Within hybrid DFT (HSE06), C8H5NiS5 (P21) is found to have a calculated direct gap Eg^dir of 1.39 eV.

InGa2AlSe6 (C2/c) was studied in r2SCAN+rVV10, where its calculated direct gap Eg^dir equals 0.74 eV.

C4H5IN4O2 (P-1) was studied in hybrid DFT (HSE06), where its calculated direct gap Eg^dir equals 3.51 eV, its calculated band gap with SOC equals 3.24 eV and its calculated spin-orbit-corrected direct band-gap energy equals 3.38 eV.

Within hybrid DFT (HSE06), InBiGeO5 (C2/c) is found to have a calculated direct gap Eg^dir of 4.02 eV, a calculated band gap with SOC of 3.59 eV and a calculated spin-orbit-corrected direct band-gap energy of 3.60 eV.

Li2SrThCl8 (P2/m) was studied in hybrid DFT (HSE06), where its calculated direct gap Eg^dir equals 5.53 eV, its calculated band gap with SOC equals 5.52 eV and its calculated spin-orbit-corrected direct band-gap energy equals 5.52 eV.

Within r2SCAN+rVV10, Tl2ReCl2F4 (C2/m) is found to have a calculated direct gap Eg^dir of 2.01 eV and a calculated band gap with SOC of 1.73 eV.

Cs2NiVS4 (C2/c) was studied in hybrid DFT (HSE06), where its calculated direct gap Eg^dir equals 2.11 eV.

FrLi5(BO3)2 (C2/c) was studied in hybrid DFT (HSE06), where its calculated direct gap Eg^dir equals 4.85 eV, its calculated band gap with SOC equals 4.85 eV and its calculated spin-orbit-corrected direct band-gap energy equals 4.85 eV.

Within hybrid DFT (HSE06), Sc7NCl12 (R-3) is found to have a calculated direct gap Eg^dir of 0.47 eV.

VMnCs2Se4 (Fddd) was studied in hybrid DFT (HSE06), where its calculated direct gap Eg^dir equals 2.18 eV.

Rb2SiBrCl5 (I4mm) was studied in hybrid DFT (HSE06), where its calculated direct gap Eg^dir equals 3.84 eV, its calculated band gap with SOC equals 3.72 eV and its calculated spin-orbit-corrected direct band-gap energy equals 3.72 eV.

Within hybrid DFT (HSE06), SnSrBa2S4 (Imma) is found to have a calculated direct gap Eg^dir of 2.64 eV, a calculated band gap with SOC of 2.34 eV and a calculated spin-orbit-corrected direct band-gap energy of 2.61 eV.

ScAsO3 (R3m) was studied in hybrid DFT (HSE06), where its calculated direct gap Eg^dir equals 5.79 eV and its calculated band gap with SOC equals 5.66 eV.

Within hybrid DFT (HSE06), TiK2Si6O15 (P2_1) is found to have a calculated direct gap Eg^dir of 5.45 eV and a calculated band gap with SOC of 5.45 eV.

SrCoPaO5 (C2/c) was studied in r2SCAN+U, where its calculated direct gap Eg^dir equals 1.77 eV and its calculated band gap with SOC equals 1.69 eV.

PdHgCl6 (P-31c) was studied in hybrid DFT (HSE06), where its calculated direct gap Eg^dir equals 2.28 eV, its calculated band gap with SOC equals 2.24 eV and its calculated spin-orbit-corrected direct band-gap energy equals 2.24 eV.

Within hybrid DFT (HSE06), InNiTl2F6 (Fm-3m) is found to have a calculated direct gap Eg^dir of 2.45 eV and a calculated band gap with SOC of 0.91 eV.

SrBa5Te6 (C2/m) was studied in hybrid DFT (HSE06), where its calculated direct gap Eg^dir equals 2.73 eV, its calculated band gap with SOC equals 2.02 eV and its calculated spin-orbit-corrected direct band-gap energy equals 2.47 eV.

Within r2SCAN+rVV10, CaAgBiCl6 (P-31c) is found to have a calculated direct gap Eg^dir of 3.54 eV and a calculated band gap with SOC of 2.59 eV.

CuSm2NaS4 (Cmcm) was studied in DFT (r2SCAN) (remark: 4f levels left out), where its calculated direct gap Eg^dir equals 1.16 eV.

Sr4BiO7 (P21) was studied in hybrid DFT (HSE06), where its calculated direct gap Eg^dir equals 2.40 eV and its calculated band gap with SOC equals 2.39 eV.

GaNi2Hf2Sb (I-42d) was studied in DFT (r2SCAN), where its calculated direct gap Eg^dir equals 0.58 eV and its calculated band gap with SOC equals 0.51 eV.

Within hybrid DFT (HSE06), Al4GeS7 (Pmn21) is found to have a calculated direct gap Eg^dir of 3.68 eV and a calculated band gap with SOC of 3.64 eV.

GaTlFr2F6 (Fm-3m) was studied in hybrid DFT (HSE06), where its calculated direct gap Eg^dir equals 6.53 eV, its calculated band gap with SOC equals 5.78 eV and its calculated spin-orbit-corrected direct band-gap energy equals 6.15 eV.